Computed values

## As2 In7 P2 Sb3 [Cm, No. 8], C dopant on an As site (C_As) (site 2 of 2), 1 in every 6 substituted
DFT-LDA results
theoretical HOMO-LUMO gap: 0.000 eV

## L12 FePd3, Pb dopant on a Pd site (Pb_Pd), 1 in every 24 substituted
GGA-PBEsol results
unit-cell edge length a: 3.850 angstrom
mean dopant–neighbour distance over the 12 closest atoms: 2.790 angstrom
ΔV_atom/V_atom: 1.874 %

## C2 Hf1 Ta3 [P63/mmc, No. 194], neutral C vacancy (V_C), supercell size: 48 atoms
GGA-PBEsol results
DOS within ~0.4 eV of EF: 0.617 states/eV per atom

## As5 Ga2 In6 Sb3 [Cm, No. 8], Sn dopant on a Sb site (Sn_Sb) (site 2 of 3), 1 in every 6 substituted
HSE results
theoretical HOMO-LUMO gap: 0.000 eV

## Ba3 In2 O5 Se1 [P4/mmm, No. 123], Bi dopant on a Se site (Bi_Se), 1 in every 4 substituted
SOGGA results
remark: doubtful
total spin moment per cell: 0.263 Bohr magnetons

## C2 Ge1 In1 Sc4 [P-6m2, No. 187], (11-20) face, film 4.9 angstroms in thickness
r²SCAN results
average nearest-neighbor distance: 2.323 angstrom
extent of the slab's atomic coordinates along the surface normal: 3.145 angstrom
shortest nearest-neighbor distance: 2.121 angstrom

## Al1 Ba1 Ga1 Te4, slab cut parallel to the (100) plane, thickness t ≈ 8 Å (ordered-cell indices), S substitution at the outermost Te sites
r²SCAN results
electron affinity: 3.1 eV

## popovite (Cu5As2O10), neutral Cu vacancy (V_Cu) (site 3 of 3), supercell size: 34 atoms
r²SCAN results
total spin moment per cell: 6.999 Bohr magnetons
maximum site-projected spin moment: 0.716 Bohr magnetons

## Ba2 Bi1 Hg1 Sb1 [Cmc21, No. 36], (100) face, film 9.8 angstroms in thickness
r2SCAN+D4+SOC results
remark: doubtful: it includes the strain energy of another functional's geometry
surface energy per unit area: 0.6 J/m2

## Zn4SSe2Te [I-4], neutral Se vacancy (site 1 of 2), 32-atom cell, from the pure elements
PET-OMat-S+D3(BJ) (machine-learned potential) results
formation energy: 3.6 eV

## NaUO3 (sodium uranate(V)) [Pnma, No. 62], Cl dopant on an O site (Cl_O) (4-fold site), 1 in every 24 substituted
r²SCAN results
remark: doubtful: it includes the strain energy of another functional's geometry
substitutional energy: 3.3 eV

## Ir1 Rh1 W2 [I4/mmm, No. 139], (100) face, film 9.7 angstroms in thickness
rMS-RPBEl results
DOS within ~0.2 eV of EF: 0.767 states/eV per atom